Relaxed structures from a DFT study of SiH2Cl2 adsorbed on fluorinated wurtzite ZnO(0001), with 5.6 bridging F per nm²

They can include metastable forms and reference structures, such as a clean host or a free molecule. Learned potentials proposed many of the starting structures, and made any amorphous part.

A slab (Cl2F6H8O48SiZn48), relaxed in r2SCAN+rVV10 with the first 54 atoms held:
113
Lattice="11.174 0 0 -5.587 9.677 0 0 0 32" pbc="T T F"
H 0.863 1.576 5
H 6.45 1.576 5
H 0.863 4.802 5
H 6.45 4.801 5
H 0.863 8.027 5
H 6.45 8.027 5
O 0.86 1.577 5.964
O 6.447 1.577 5.964
O 3.672 3.197 5.997
O 9.259 3.197 5.997
O 0.86 4.803 5.964
O 6.447 4.803 5.964
O -1.915 6.423 5.997
O 3.672 6.423 5.997
O 0.86 8.028 5.964
O 6.447 8.029 5.964
O -1.915 9.648 5.997
O 3.672 9.649 5.997
Zn 4.475 1.585 6.592
Zn 10.062 1.585 6.592
Zn 1.898 3.19 6.626
Zn 7.486 3.19 6.626
Zn -1.112 4.81 6.592
Zn 4.475 4.81 6.592
Zn -3.688 6.416 6.626
Zn 1.899 6.416 6.626
Zn -1.112 8.036 6.592
Zn 4.475 8.036 6.592
Zn -3.688 9.642 6.626
Zn 1.898 9.642 6.626
O 4.606 1.587 8.586
O 10.193 1.587 8.586
O 1.752 3.179 8.559
O 7.339 3.179 8.559
O -0.981 4.812 8.586
O 4.606 4.812 8.586
O 1.752 6.405 8.559
O 7.339 6.405 8.559
O -0.981 8.038 8.586
O 4.606 8.038 8.586
O -3.836 9.63 8.559
O 1.752 9.63 8.559
Zn 3.638 3.2 9.166
Zn 9.225 3.2 9.166
Zn -1.949 6.425 9.166
Zn 3.638 6.425 9.166
Zn -1.949 9.651 9.166
Zn 3.638 9.651 9.166
Zn 0.864 1.565 9.272
Zn 6.451 1.565 9.272
Zn 0.864 4.791 9.272
Zn 6.451 4.79 9.272
Zn 0.864 8.016 9.272
Zn 6.451 8.016 9.272
O 3.596 3.19 11.128
O 9.163 3.194 11.13
O -1.983 6.425 11.122
O 3.6 6.39 11.141
O 3.605 9.644 11.121
O -1.99 9.668 11.137
O 0.867 1.561 11.219
O 6.471 1.564 11.238
O 0.867 4.816 11.217
O 0.885 8.005 11.224
O 6.482 8.053 11.221
O 6.458 4.807 11.256
Zn 4.557 1.595 11.742
Zn 10.14 1.589 11.71
Zn -1.037 4.801 11.702
Zn -1.03 8.048 11.69
Zn 4.565 8.021 11.664
Zn 4.541 4.779 11.758
Zn 1.768 3.187 11.892
Zn 7.369 3.179 11.945
Zn 7.387 6.446 11.896
Zn 1.8 9.611 11.902
Zn 1.79 6.401 11.957
Zn -3.792 9.658 11.97
O 10.078 1.603 13.639
O -1.102 4.799 13.63
O 4.545 8.009 13.585
O -1.069 8.06 13.614
O 4.584 1.643 13.683
O 4.539 4.726 13.725
O 1.724 3.202 13.837
O 7.411 6.49 13.903
O 1.847 9.556 13.898
O 1.824 0.003 13.971
O 7.33 3.181 13.977
O 1.821 6.389 13.96
Zn 6.368 4.913 14.329
Zn -1.857 6.44 14.305
Zn 3.733 6.41 14.328
Zn 3.746 9.623 14.281
Zn 3.738 0.013 14.366
Zn 6.366 1.434 14.421
Zn 3.58 3.165 14.445
Zn 9.278 3.204 14.38
Zn 0.682 4.78 14.521
Zn 0.691 7.979 14.532
Zn 6.281 8.088 14.542
Zn 0.691 1.612 14.552
F -0.23 3.183 15.641
F -0.282 6.4 15.629
F 5.31 6.553 15.634
F -0.219 9.547 15.613
F 5.295 9.65 15.627
H 5.803 4.34 16.163
F 6.804 2.054 16.573
Cl 3.6 2.721 16.632
Cl 8.484 4.379 17.028
Si 6.596 3.552 17.12
H 6.129 3.528 18.506

A slab (Cl2F6H8O48SiZn48), relaxed in r2SCAN+rVV10 with the first 54 atoms held:
113
Lattice="11.174 0 0 -5.587 9.677 0 0 0 32" pbc="T T F"
H 0.863 1.576 5
H 6.45 1.576 5
H 0.863 4.802 5
H 6.45 4.801 5
H 0.863 8.027 5
H 6.45 8.027 5
O 0.86 1.577 5.964
O 6.447 1.577 5.964
O 3.672 3.197 5.997
O 9.259 3.197 5.997
O 0.86 4.803 5.964
O 6.447 4.803 5.964
O -1.915 6.423 5.997
O 3.672 6.423 5.997
O 0.86 8.028 5.964
O 6.447 8.029 5.964
O -1.915 9.648 5.997
O 3.672 9.649 5.997
Zn 4.475 1.585 6.592
Zn 10.062 1.585 6.592
Zn 1.898 3.19 6.626
Zn 7.486 3.19 6.626
Zn -1.112 4.81 6.592
Zn 4.475 4.81 6.592
Zn -3.688 6.416 6.626
Zn 1.899 6.416 6.626
Zn -1.112 8.036 6.592
Zn 4.475 8.036 6.592
Zn -3.688 9.642 6.626
Zn 1.898 9.642 6.626
O 4.606 1.587 8.586
O 10.193 1.587 8.586
O 1.752 3.179 8.559
O 7.339 3.179 8.559
O -0.981 4.812 8.586
O 4.606 4.812 8.586
O 1.752 6.405 8.559
O 7.339 6.405 8.559
O -0.981 8.038 8.586
O 4.606 8.038 8.586
O -3.836 9.63 8.559
O 1.752 9.63 8.559
Zn 3.638 3.2 9.166
Zn 9.225 3.2 9.166
Zn -1.949 6.425 9.166
Zn 3.638 6.425 9.166
Zn -1.949 9.651 9.166
Zn 3.638 9.651 9.166
Zn 0.864 1.565 9.272
Zn 6.451 1.565 9.272
Zn 0.864 4.791 9.272
Zn 6.451 4.79 9.272
Zn 0.864 8.016 9.272
Zn 6.451 8.016 9.272
O 3.619 3.158 11.127
O 9.189 3.235 11.146
O -1.995 6.422 11.133
O 3.582 6.428 11.147
O -1.99 9.62 11.124
O 3.642 9.662 11.128
O 0.878 1.563 11.214
O 6.457 1.584 11.222
O 6.443 4.772 11.204
O 0.899 8.029 11.241
O 6.458 8.039 11.204
O 0.866 4.804 11.266
Zn 4.554 1.534 11.747
Zn 10.153 1.619 11.713
Zn 4.546 4.798 11.691
Zn -1.027 8.028 11.718
Zn 4.574 8.034 11.737
Zn -1.05 4.839 11.786
Zn 1.806 3.157 11.879
Zn 7.37 3.191 11.944
Zn 7.332 6.405 11.867
Zn -3.795 9.628 11.948
Zn 1.825 9.671 11.868
Zn 1.786 6.416 11.958
O 10.14 1.703 13.65
O 4.462 4.775 13.618
O 4.523 1.438 13.685
O -0.967 7.967 13.655
O 4.562 8.035 13.673
O 7.508 0.042 13.847
O -1.063 4.944 13.77
O 7.252 6.353 13.804
O 1.858 3.13 13.867
O 7.379 3.185 13.922
O -3.787 9.643 13.9
O 1.76 6.419 14.05
Zn 9.398 0.025 14.286
Zn 3.756 3.107 14.281
Zn 3.734 6.42 14.33
Zn -2.073 6.515 14.329
Zn -1.887 3.275 14.39
Zn 0.789 4.691 14.367
Zn 0.83 8.177 14.35
Zn 0.743 1.553 14.51
Zn 6.316 1.571 14.521
Zn 6.24 4.783 14.517
Zn -1.887 9.513 14.489
Zn 6.35 8.01 14.65
F 5.313 3.161 15.626
F -0.081 3.292 15.648
F 0.005 9.585 15.639
F 10.91 0.052 15.65
F 5.275 6.351 15.662
Cl -2.736 7.855 16.232
H -0.393 5.731 16.612
Cl 8.351 4.133 16.814
Si -1.182 5.076 17.674
F -0.311 3.991 18.416
H -1.719 6.005 18.674

A slab (Cl2F6H8O48SiZn48), relaxed in r2SCAN+rVV10 with the first 54 atoms held:
113
Lattice="11.174 0 0 -5.587 9.677 0 0 0 32" pbc="T T F"
H 0.863 1.576 5
H 6.45 1.576 5
H 0.863 4.802 5
H 6.45 4.801 5
H 0.863 8.027 5
H 6.45 8.027 5
O 0.86 1.577 5.964
O 6.447 1.577 5.964
O 3.672 3.197 5.997
O 9.259 3.197 5.997
O 0.86 4.803 5.964
O 6.447 4.803 5.964
O -1.915 6.423 5.997
O 3.672 6.423 5.997
O 0.86 8.028 5.964
O 6.447 8.029 5.964
O -1.915 9.648 5.997
O 3.672 9.649 5.997
Zn 4.475 1.585 6.592
Zn 10.062 1.585 6.592
Zn 1.898 3.19 6.626
Zn 7.486 3.19 6.626
Zn -1.112 4.81 6.592
Zn 4.475 4.81 6.592
Zn -3.688 6.416 6.626
Zn 1.899 6.416 6.626
Zn -1.112 8.036 6.592
Zn 4.475 8.036 6.592
Zn -3.688 9.642 6.626
Zn 1.898 9.642 6.626
O 4.606 1.587 8.586
O 10.193 1.587 8.586
O 1.752 3.179 8.559
O 7.339 3.179 8.559
O -0.981 4.812 8.586
O 4.606 4.812 8.586
O 1.752 6.405 8.559
O 7.339 6.405 8.559
O -0.981 8.038 8.586
O 4.606 8.038 8.586
O -3.836 9.63 8.559
O 1.752 9.63 8.559
Zn 3.638 3.2 9.166
Zn 9.225 3.2 9.166
Zn -1.949 6.425 9.166
Zn 3.638 6.425 9.166
Zn -1.949 9.651 9.166
Zn 3.638 9.651 9.166
Zn 0.864 1.565 9.272
Zn 6.451 1.565 9.272
Zn 0.864 4.791 9.272
Zn 6.451 4.79 9.272
Zn 0.864 8.016 9.272
Zn 6.451 8.016 9.272
O 3.61 3.166 11.127
O 9.177 3.178 11.138
O -1.977 6.439 11.128
O 3.59 6.427 11.137
O -2.002 9.641 11.119
O 3.615 9.641 11.139
O 0.879 1.601 11.234
O 6.441 1.585 11.226
O 0.894 4.823 11.22
O 6.482 4.774 11.22
O 0.854 8.013 11.226
O 6.468 7.999 11.236
Zn 10.149 1.583 11.726
Zn -1.025 4.808 11.663
Zn 4.562 4.798 11.66
Zn 4.561 8.022 11.725
Zn 4.542 1.547 11.768
Zn -1.045 8.058 11.769
Zn 1.808 3.224 11.907
Zn 7.395 6.372 11.907
Zn -3.799 9.641 11.903
Zn 1.765 9.637 11.87
Zn 7.37 3.167 11.968
Zn 1.784 6.43 11.967
O -1.057 4.822 13.579
O 4.532 4.773 13.574
O 4.475 1.488 13.703
O 10.163 1.561 13.694
O 4.578 8.031 13.694
O -1.112 8.106 13.703
O 1.803 9.637 13.825
O 1.833 3.283 13.916
O 7.418 6.317 13.917
O -3.894 9.645 13.873
O 7.404 3.142 13.969
O 1.82 6.457 13.967
Zn 3.657 9.634 14.216
Zn 3.744 3.169 14.309
Zn 9.314 3.219 14.328
Zn -1.845 6.428 14.313
Zn 3.729 6.373 14.333
Zn 6.406 7.911 14.338
Zn 0.809 1.7 14.361
Zn 6.284 1.528 14.56
Zn 6.261 4.73 14.56
Zn 0.677 4.869 14.554
Zn 0.699 8.069 14.558
Zn -1.96 9.636 14.588
F 5.304 3.169 15.637
F -0.324 3.374 15.635
F 5.245 6.193 15.648
F -0.28 6.421 15.637
F 0.086 9.636 15.719
H 0.742 1.301 16.176
H 6.303 8.251 16.152
F 4.477 9.634 16.238
Si -5.07 9.611 16.741
Cl -2.686 9.585 16.818
Cl -5.324 9.587 18.745

A slab (Cl2F6H8O48SiZn48), relaxed in r2SCAN+rVV10 with the first 54 atoms held:
113
Lattice="11.174 0 0 -5.587 9.677 0 0 0 32" pbc="T T F"
H 0.863 1.576 5
H 6.45 1.576 5
H 0.863 4.802 5
H 6.45 4.801 5
H 0.863 8.027 5
H 6.45 8.027 5
O 0.86 1.577 5.964
O 6.447 1.577 5.964
O 3.672 3.197 5.997
O 9.259 3.197 5.997
O 0.86 4.803 5.964
O 6.447 4.803 5.964
O -1.915 6.423 5.997
O 3.672 6.423 5.997
O 0.86 8.028 5.964
O 6.447 8.029 5.964
O -1.915 9.648 5.997
O 3.672 9.649 5.997
Zn 4.475 1.585 6.592
Zn 10.062 1.585 6.592
Zn 1.898 3.19 6.626
Zn 7.486 3.19 6.626
Zn -1.112 4.81 6.592
Zn 4.475 4.81 6.592
Zn -3.688 6.416 6.626
Zn 1.899 6.416 6.626
Zn -1.112 8.036 6.592
Zn 4.475 8.036 6.592
Zn -3.688 9.642 6.626
Zn 1.898 9.642 6.626
O 4.606 1.587 8.586
O 10.193 1.587 8.586
O 1.752 3.179 8.559
O 7.339 3.179 8.559
O -0.981 4.812 8.586
O 4.606 4.812 8.586
O 1.752 6.405 8.559
O 7.339 6.405 8.559
O -0.981 8.038 8.586
O 4.606 8.038 8.586
O -3.836 9.63 8.559
O 1.752 9.63 8.559
Zn 3.638 3.2 9.166
Zn 9.225 3.2 9.166
Zn -1.949 6.425 9.166
Zn 3.638 6.425 9.166
Zn -1.949 9.651 9.166
Zn 3.638 9.651 9.166
Zn 0.864 1.565 9.272
Zn 6.451 1.565 9.272
Zn 0.864 4.791 9.272
Zn 6.451 4.79 9.272
Zn 0.864 8.016 9.272
Zn 6.451 8.016 9.272
O 3.615 3.217 11.116
O 9.206 3.19 11.147
O -1.936 6.356 11.149
O 3.622 6.46 11.128
O 3.595 9.636 11.147
O -1.979 9.652 11.141
O 0.909 1.561 11.238
O 6.414 1.589 11.213
O 0.869 4.836 11.226
O 6.469 4.792 11.2
O 0.857 8.056 11.197
O 6.433 7.981 11.261
Zn 10.153 1.568 11.685
Zn 4.564 4.833 11.711
Zn -1.033 8.017 11.697
Zn 4.529 1.614 11.793
Zn -0.997 4.754 11.849
Zn 4.522 8.044 11.846
Zn 1.815 3.238 11.866
Zn 7.361 3.177 11.893
Zn 7.417 6.359 11.887
Zn 1.803 6.466 11.882
Zn -3.786 9.581 11.876
Zn 1.751 9.665 11.895
O 10.246 1.531 13.635
O 4.581 4.892 13.617
O -1.112 8.004 13.626
O 4.388 1.668 13.728
O 7.279 0.045 13.85
O 1.767 3.241 13.838
O 7.361 3.172 13.845
O -0.934 4.618 13.84
O 1.82 6.623 13.817
O 4.495 8.129 13.837
O 7.51 6.29 13.875
O -3.824 9.51 13.926
Zn 0.917 1.568 14.111
Zn -1.763 6.323 14.335
Zn 6.364 7.807 14.34
Zn -1.876 9.636 14.329
Zn 9.145 0.073 14.37
Zn 9.22 3.046 14.372
Zn 3.67 3.376 14.489
Zn 6.324 4.757 14.503
Zn 0.961 4.983 14.541
Zn 3.681 6.388 14.502
Zn 0.675 8.11 14.485
Zn 6.227 1.628 14.58
F -0.181 6.443 15.641
F -0.3 9.634 15.645
F 5.411 3.238 15.671
F 2.724 4.89 15.679
F 5.525 6.458 15.664
Cl 8.882 1.557 16.262
H 5.591 9.012 16.513
F -3.165 8.459 16.561
Cl 1.693 1.643 16.772
Si -4.326 9.35 17.201
H -4.323 9.175 18.657
